First-principles data

Compound; System; Functional; Remark; Result
amorphous HfO2 film surface with an areal OH density of 6.7/nm²; "reaction O-H* + HfCl4 → O-HfCl3* + HCl at a full inhibitor layer of 1,2-ethanedithiol (bound by ethanedithiol + OH* → C2H5S2* + H2O; 3.3 per nm²), less one molecule per cell,, in-plane cell area 1.19 nm², pressure of the gas 10 Pa"; transition-state theory on ωB97M-V//r2SCAN+rVV10; "not checked against measurements; an unconfirmed saddle; one patch of a glass that a learned potential made; with estimated vibrations"; "Arrhenius activation energy at 250 °C, relative to the adsorbed state 1.12 eV; decadic logarithm of the rate coefficient in s⁻¹ for reaction out of the adsorbed state at 250 °C 2.3; log10 of the reaction probability at 250 °C -0.5"
amorphous SiO2 film surface with an areal OH density of 4.1/nm²; "reaction CCTBA → Co2(CO)5(C6H10)* + CO (CCTBA = dicobalt hexacarbonyl tert-butylacetylene) at a full inhibitor layer of (dimethylamino)trimethylsilane (bound by SiMe3(NMe2) + H* → SiC3H9* + C2H7N; 2.8 per nm²), in-plane cell area 1.45 nm², pressure of the gas 10 Pa"; transition-state theory on r2SCAN+rVV10; "not checked against measurements; from a constrained structure, not a true saddle; one patch of a glass that a learned potential made; the slab has a lower form; with estimated vibrations"; "Arrhenius activation energy at 250 °C, relative to the adsorbed state 4.35 eV; log10 of the attempt frequency for reaction from the adsorbed state in s⁻¹ at 250 °C 14.6; decadic logarithm of the rate coefficient in s⁻¹ for reaction out of the adsorbed state at 250 °C -27.4; log10 of the reaction probability at 250 °C -41.3"